A Zn atom (bonded to 5 O; 3.41 Å from the defect) at an O vacancy (charge 0; the missing O was bonded to 2 In and 2 Zn; nearest metals Zn at 1.7 Å, In at 2.2 Å, In at 2.6 Å, Zn at 3.0 Å and Ga at 3.1 Å) in amorphous In-Ga-Zn oxide (In:Ga:Zn = 1:1:2) was studied in DFT (r2SCAN) (remark: not checked against measurements; a learned potential made the glass; with the core hole its sign may differ), where its initial-state contribution to the Zn 1s binding energy shift from the average over Zn atoms in the defect-free film equals 0.32 eV and its Zn 1s binding energy shift without final-state effects, relative to the same atom in the absence of the defect equals -0.02 eV. (cyclopentadienyl)tris(dimethylamido)hafnium adsorbed on a full inhibitor layer of methanethiol (bound by MeSH + OH* → CH3S* + H2O; 3.3 per nm²), less one molecule per cell, on amorphous HfO₂ surface with an OH density of 6.7 nm⁻² (1.19 nm² supercell, gas pressure 10 Pa) was studied in transition-state theory on optB88-vdW//r2SCAN+rVV10 (remark: not checked against measurements; one patch of a glass that a learned potential made; with estimated vibrations), where its log₁₀ of the equilibrium fractional surface coverage of the undissociated molecule at 250 °C, reactions excluded equals -2.2. Within RPBE//rev-vdW-DF2, surface-bound CH₂C(CH)C(CH₂)CH₂ on aluminum-terminated RuAl(100) (remark: the same calculation in rev-vdW-DF2 missed its lab check) is found to have a formation energy relative to CH₄(g) and H₂(g) of 7.62 eV. Within ωB97X-D3(BJ), the gas-phase reaction HfCpCl3 + Si(OH)(CH3)(OSiH3)2 → Hf(OSi(CH3)(OSiH3)2)CpCl2 + HCl (second reactant: a molecular model of a silanol beside a methyl; surface modeled: a low-k organosilicate) is found to have a newly formed Hf–O bond distance in product 1 of 1.93 Å, a first-product Mayer bond order for the newly created Hf–O bond of 1.01, a Hirshfeld charge q(Hf) in the first product of 0.64 e, a new H–Cl bond length in the second product of 1.28 Å and a Mayer's bond order for the new hydrogen-chlorine bond in the second-listed product of 0.99. An O atom (bonded to 3 Ga; 2.94 Å from the defect) at an O vacancy holding two H (charge +2; as one H on metal and a hydroxyl; the missing O was bonded to 3 Ga; nearest metals Ga at 1.8 Å, Ga at 1.9 Å, Ga at 2.2 Å, Ga at 2.8 Å and Ga at 2.9 Å) in non-crystalline Ga₂O₃ was studied in LAK on r2SCAN geometries (remark: such values missed their lab check; a learned potential made the glass), where its electric quadrupole coupling constant C_Q of the O-17 nucleus equals 5.92 MHz. wurtzite-type AlN with scandium substituted on 27.1% of the cation sites (cell and ions relaxed to zero stress, single Al₃₅Sc₁₃N₄₈ SQS cell) was studied in DFT (LDA), where its cell parameter a equals 3.211 Å and its c equals 4.948 Å. the sublimation Ti2(OiPr)4Cl4(s) → Ti2(OiPr)4Cl4(g) (crystal of discrete molecules packed in P21/c, 2 f.u. in the primitive cell) was studied in PBE0-D4//rev-vdW-DF2 (remark: the same calculation in rev-vdW-DF2 missed its lab check on differences between like compounds), where its electronic energy change on sublimation (no vibrational terms) equals 117.6 kJ/mol, its ΔH_subl at T = 298 K equals 113.6 kJ/mol and its D4 dispersion correction to the static sublimation energy equals 123.4 kJ/mol. Within LC-ωPBE-D3(BJ)/SMD//B3LYP-D4, the cleavage of the Si–O bond in SiF₃-OH by aqueous H₃PO₄ (associative attack at 1 molar etchant, with 3 more water molecules included explicitly) (remark: this method missed its lab check) is found to have a G(reactant complex) − G(separated reactants) at 25 °C of 16.6 kJ/mol, a free energy of intermediate 1 (adduct) at 25 °C with respect to the separated reactants of 8.0 kJ/mol, a free energy of the second transition state (formation of the Si–O bond) relative to the isolated reactants at 25 °C of 30.0 kJ/mol, a ΔG(IM2) relative to isolated reactants (adduct, T = 25 °C) of 17.0 kJ/mol, a G_rel of the 3rd intermediate (adduct, T = 25 °C, zero at isolated reactants) of 8.8 kJ/mol and a ΔG‡ of TS4 (Si–O bond scission) measured from the separated reactants at 25 °C of 34.3 kJ/mol. Within HSE06 ΔSCF, a Si atom (bonded to 3 O at 1.62 to 1.69 Å and 1 C at 1.85 Å; 2.6 Å from the defect's centre; 0.9 Å into the amorphous SiO2 from the interface at the C face (000-1) of 4H-SiC) at an O vacancy (charge +2; 1.7 Å into the amorphous SiO2 from the interface at the C face (000-1) of 4H-SiC) in a stack of 4H-SiC/SiO₂ heterostructure formed on the polar faces (remark: atoms' shifts narrowly missed their lab check; one small model of the interface; the frozen core made Si's shifts 12% too large in test molecules; includes this model's interface dipole) is found to have a Si 2p core-level shift (CLS) referenced to the average binding energy inside the 4H-SiC with the defect absent of 2.61 eV. An O atom (of a hydroxyl; neighbours Ga at 1.89 Å (which has 4 O), Zn at 2.19 Å (5 O); H at 0.966 Å; 0.97 Å from the defect) at interstitial H (charge -1; as a hydroxyl; nearest metals Ga at 2.4 Å, Zn at 2.7 Å, Ga at 2.9 Å, In at 3.1 Å and In at 3.2 Å) in amorphous mixed oxide of indium, gallium and zinc in the atomic proportions 1:3:2 was studied in LAK on r2SCAN geometries (remark: such values missed their lab check; a learned potential made the glass; metals trap two of the electrons, and in HSE06 such forms are almost never as stable as charge +1; includes a lasting rearrangement of the glass), where its electric quadrupole coupling constant C_Q of the O-17 nucleus equals -7.19 MHz and its electric-field-gradient (EFG) asymmetry η equals 0.63. gaseous Y(SMe)3 (name: tris(methanethiolato)yttrium) was studied in ωB97X-D3(BJ), where its distance between the central Y atom and a coordinating S atom equals 2.518 Å and its S–Y–S angle equals 120 °. Within r2SCAN+rVV10, the reaction Si-N + H2 → Si-H + H-N of one molecule with one Si-N bond in Si₅₂N₅₆H₁₆ supercell representing Si-rich amorphous SiN:H with 13 at% H (a single typical 1.75 Å bond between the attacked Si (bound to 4 N) and the leaving N (bound to 3 Si, angles to the bond 125° and 127°)) (remark: not checked against measurements; the glass is a bond-switching model) is found to have an encounter complex energy relative to the infinitely separated molecule and glass of -0.15 eV. Within r2SCAN+rVV10, Pca2₁ HfO₂ with Ga on 12.5% and Nb on 12.5% of the cation sites (zero stress, single Hf₂₄Ga₄Nb₄O₆₄ SQS, lowest-energy unconstrained switching path found, 32 f.u. reversed) (remark: not checked against measurements; the saddle is unconfirmed) is found to have a polarization reversal barrier of 12.8 meV per formula unit. Within r2SCAN+rVV10//rev-vdW-DF2, the surface reaction C₂H₅* → CH₃CH* + H* on the Ni-terminated δ-Ni₂Si(100) surface (axes b < a < c) (remark: not checked against measurements) is found to have a ΔE of reaction with adsorbates at infinite separation of 0.42 eV. The reaction O-H* + SiH3(NSi2H6) → O-SiH3* + disilazane on amorphous SiO₂ surface with an OH density of 4.1 nm⁻² (1.45 nm² supercell, gas pressure 10 Pa) was studied in transition-state theory on r2SCAN+rVV10 (remark: this method missed its lab check on sticking probabilities; one patch of a glass that a learned potential made; the slab has a lower form), where its Arrhenius activation energy for reaction from the adsorbed state (250 °C) equals 0.53 eV, its log10(A / s⁻¹) for the reaction from the adsorbed state at 250 °C equals 11.1, its log10 of the forward rate constant from the adsorbed state (s⁻¹) at 250 °C equals 6.0, its log10(k_−1/s⁻¹) for the reverse step at 250 °C equals 1.8 and its log10 of the reactive sticking probability at 250 °C equals -5.9. An O atom (bonded to 2 Al at 1.75 to 1.84 Å and 2 Zn at 2.01 to 2.12 Å; 0.1 Å into the amorphous Al2O3 from the interface) in a stack of amorphous Al2O3 on amorphous InGaZn4O7 was studied in HSE06 ΔSCF (remark: atoms' shifts narrowly missed their lab check; one small model of the interface; includes this model's interface dipole), where its oxygen 1s binding energy minus its average over the interior of the amorphous InGaZn₄O₇ layer equals 0.43 eV. Within optB88-vdW on rev-vdW-DF2 geometries, an ordered monolayer of the phosphonic acid C12H27O3P (R-PO(OH)2 → RPO3* + H2, R = dodecyl) on bare Co(0001) (3.81 molecules per nm², 1 per cell) (remark: not checked against measurements) is found to have a reaction energy per molecule relative to the uncoated surface and gas-phase molecules (negative = favorable) of -2.31 eV. Within PBEsol on r2SCAN geometries, Sn diffusion by exchange with a vacancy in dititanium nitride in P4₂/mnm, no. 136 (Ti sublattice, paired with V_Ti, rich limits at the elemental references or the onset of spontaneous vacancy formation, other compounds not considered) (remark: the same calculation in r2SCAN missed its lab check; diffusion in real samples may be far faster) is found to have an activation energy for diffusion including vacancy formation in the titanium-rich limit of 5.14 eV and an activation energy for diffusion including vacancy formation in the nitrogen-rich limit of 2.93 eV. A Sb substitutional on In in ordered In₀.₁₂₅Al₀.₈₇₅N in Cm, no. 8 (ordered phase of the alloy) was studied in r2SCAN with HSE06 band edges, where its 0–0 transition energy for hole capture starting from charge state +1 equals 3.12 eV, its relaxation energy E_rel (hole capture, initial charge +1) equals 1.11 eV, its mean phonon energy ħω for hole capture at q = +1 equals 71 meV, its Huang–Rhys factor (lower bound) for hole capture in the +1 charge state equals 15.5, its classical barrier height Eb for nonradiative h⁺ capture at q = +1 equals 0.91 eV and its PL FWHM (300 K, hole capture, initial charge +1) equals 0.70 eV. A neutral vanadium-site vacancy in vanadium disilicide in P6₂22, no. 180 (with pure vanadium as the reservoir for the removed atom) was studied in PBEsol on rescaled r2SCAN geometries (remark: not checked against measurements), where its defect formation enthalpy ΔHf equals 3.22 eV. The reaction Si-CH3 + H2O → Si-OH + CH4 of one molecule with one Si-CH3 bond in organosilicate glass (SiCOH) with CH3/Si = 1/3 (Si₃₀C₁₀O₅₅H₃₀ model) (TS geometry, one site chosen for a low TS energy (before reaction: bond length 1.83 Å, Si under attack bound to 3 O and 1 C, departing C bound to 3 H and 1 Si at 109°, 111° and 113° from the bond)) was studied in r2SCAN+rVV10 (remark: the glass is a bond-switching model), where its imag. freq. (rest of host fixed) equals 1119 cm^-1, its separation between the Si under attack and the departing C equals 2.20 Å, its separation between the Si under attack and the incoming molecule's O equals 1.78 Å, its distance of the transferred hydrogen atom from the molecule's oxygen atom equals 1.13 Å and its interatomic distance between the departing C and the migrating H equals 1.48 Å. tetragonal (P42/nmc) ZrO2 with Y on 12.5% of the cation sites and compensating vacancies on 3.12% of the O sites, with the dopants filling adjacent cation planes in turn, normal to the polar phase's c axis (stress-free, Zr28Y4O62 cell) was studied in r2SCAN+rVV10, where its effective coordination number of Y equals 7.3, its average length of bonds to Y equals 2.315 Å, its effective coordination number of Zr equals 6.8, its average length of bonds to Zr equals 2.154 Å, its effective coordination number of O equals 3.5 and its average length of bonds to O equals 2.170 Å. GaN (P63mc) at a doping level of 1.2×10²¹ cm⁻³ (2.78% substitution of Ga by Mg) (periodic neutral impurities, r2SCAN lattice of the undoped host, spin-orbit coupling neglected) was studied in LAK on r2SCAN geometries (remark: the same calculation in HSE06 missed its lab check), where its optical band gap widening of the undoped host with the same number of holes in the rigid-band model equals 0.272 eV, its hole optical mass from rigid-band filling of the pure host to the same carrier concentration equals 1.46 m0 and its unscreened plasma frequency ħω_p (rigid-band model of the undoped host, same hole density) equals 1.07 eV. cyclo[C(CHCH₃)CHCHCHCH]* + O* → cyclo[C(CHCH₂)CHCHCHCH]* + OH* on Rh(111) was studied in harmonic transition-state theory on optB88-vdW//rev-vdW-DF2 (remark: the same calculation in rev-vdW-DF2 missed its lab check on barriers), where its log10 of the site-normalized forward rate constant in s⁻¹ at unit coverages, 200 °C equals -1.1, its log10 of the site-normalized forward rate constant in s⁻¹ at unit coverages, 300 °C equals 1.3, its log10 of the site-normalized forward rate constant in s⁻¹ at unit coverages, 400 °C equals 3.0 and its log10 of the reverse rate coefficient in s⁻¹ per surface site at 300 °C, for unit coverages of the reacting species equals 3.0.